Computed values

r2SCAN+rVV10 predicts that the reaction Me* + H* → CH4 (ligand's removal by adsorbed hydrogen; following CH4 → Me* + H*) on clean Pt(111) (1.07 nm² simulation cell) (remark: its electronic state is in doubt) has a Bader charge on the reacting C atom in the transition state of -0.14 e and a Bader charge on the reacting H atom in the transition state of 0.11 e.